Calculations on CaPo (P63/mmc) with DFT-r2SCAN yield a formation energy per atom of -1.61 eV/atom.
Calculations on BeW6O12 (R-3, No. 148) with DFT-r2SCAN yield a total magnetic moment per atom of 0.00 μB per atom.
With r²SCAN+rVV10, we obtain for the (10-13) surface of InTe (P6_3/mmc, No. 194) a surface formation energy of 0.42 J/m2.
With DFT-HSE06, we obtain for Cs4BaSr3As4O12 (P1) a lattice thermal conductivity (LTC) along the highest-LTC direction, HSE06-BTE, 300 K of 0.67 W/mK.
With r²SCAN+U, we obtain for CsCr3O8 (Pnma) a total magnetic moment per atom of 0.00 μB per atom.
With Eliashberg theory (on r²SCAN's linear response, with PBEsol's spin-orbit correction), we obtain for Nb8InSb (P4/mmm, No. 123) (spin-orbit: if heavy) a superconducting critical temperature T_c from the isotropic Eliashberg equations of 5.0 K, a superconducting transition temperature from anisotropic Eliashberg theory in r2SCAN, including any correction for spin-orbit coupling of 5.1 K, an electron-phonon coupling constant λ of 0.73, a logarithmic moment ω_log of the Eliashberg spectral function at the r2SCAN level, after any spin-orbit correction of 15.6 meV, a Sommerfeld constant from r2SCAN with any spin-orbit coupling correction included of 38.15 mJ/(mol K²) and a clean-limit λ_L (r2SCAN, SOC-corrected where applicable) of 88 nm.
With DFT-r2SCAN, we obtain for KCaCu2H6 (Fm-3m, No. 225) a shear modulus of elasticity of 45 GPa and a tensile modulus of 112 GPa.
Calculations on B2PN (I-42d, No. 122) with DFT-r2SCAN yield a density of 3.21 g/cm3, an E_compound − E_competing phases of 470 meV per atom and a cohesive energy per atom of 5.60 eV/atom.
Calculations on the (100) surface of Bi14O14(TeO3)4Te3 (Fmm2, No. 42) with r²SCAN+rVV10 yield a surface formation energy of 0.30 J/m2.
Calculations on Zr4P3Te (P-6m2, No. 187) (spin-orbit: if heavy) with the Boltzmann equation for a metal (on r²SCAN's electron-phonon coupling, with PBEsol's spin-orbit correction) yield an intrinsic (phonon-limited) resistivity ρ_e-ph at T = 300 K (r²SCAN plus SOC correction, if any) of 30.98 μΩ·cm, a minimum over directions of the phonon-limited resistivity ρ at 300 K (r2SCAN, with SOC correction if any) of 25.63 μΩ·cm, a resistivity anisotropy ρ_max/ρ_min (r2SCAN, with any spin-orbit correction) of 2.07, a r2SCAN electron mean free path at 300 K, including any spin-orbit correction of 7.0 nm, a τ_Drude (300 K, r2SCAN, SOC-corrected where applicable) of 12.0 fs and a r2SCAN square-wire resistivity ρ (w = 8 nm, T = 300 K, any SOC correction included) of 43.0 μΩ·cm.
With r²SCAN+rVV10, we obtain for TaNbPo4Te2 (Amm2) a shear modulus of elasticity of 25 GPa and a tensile modulus of 62 GPa.
With DFT-r2SCAN, we obtain for Sr2Ru2O7 (Cmc2_1, No. 36) a maximum atomic magnetic moment μ_max of 1.30 μ_B, a saturation magnetic polarisation J_s of 0.00 T and a magnetic energy difference ΔE = E_other − E_FM (lowest-energy other order) of -129 meV per magnetic atom.
With DFT-r2SCAN, we obtain for Sc6WO12 (R-3, No. 148) a total magnetic moment per atom of 0.00 μB per atom.
With DFT-r2SCAN, we obtain for LaBiHf2O7 (P3121) a density of 8.56 g/cm3, an E_compound − E_competing phases of 0 meV per atom and a cohesive energy per atom of 6.78 eV/atom.
Calculations on 2H-MoSe2 (P6_3/mmc, No. 194) with full matrix elements in PBEsol, on HSE06's bands yield a μ_e from full e–ph matrix elements of 160 cm²/(V s).
With TASK, we obtain for InPS4 (I-4, No. 82) a calculated TASK band gap indirectness (E_dir − E_g) of 0.00 eV.